Computed values

| Formula | Case | Method | Remark | Result |
|---|---|---|---|---|
| missing Mo atom near the interface between an amorphous HfO<sub>2</sub> overlayer and monolayer MoS<sub>2</sub> | 3.0 Å into the monolayer MoS2 from interface 1, at a site bonded to 6 S | TASK | one site in one model; one charge is only metastable; the carrier is trapped on other atoms nearby; not converged with the cell's size; the same calculation in HSE06 missed its lab check | ε(-2/-3) − E<sub>VBM</sub> (monolayer MoS<sub>2</sub>) 2.15 eV |
| interstitial H near the interface of amorphous SiO2 on monolayer MoS2 | 0.4 Å into the monolayer MoS2 from interface 1, bonded to 1 O at charge +1, bonded to 1 H at charge -1 | r2SCAN+rVV10 | one site in one model; a metastable level in HSE06; the defect moves or rebonds away from this site; its depth differs with its charge; the same calculation in HSE06 missed its lab check | ε(0/-1) − E<sub>VBM</sub> (monolayer MoS<sub>2</sub>) 1.04 eV |
| S-vacancy–2F complex near the interface of an amorphous Al<sub>2</sub>O<sub>3</sub> overlayer on monolayer MoS<sub>2</sub> | 1.5 Å into the monolayer MoS2 from interface 1 | HSE06+D3(BJ) | one site in one model; includes a wider rearrangement of the stack; its depth differs with its charge; this method missed its lab check | ε(0/-1) − E<sub>VBM</sub> (monolayer MoS<sub>2</sub>) 1.33 eV |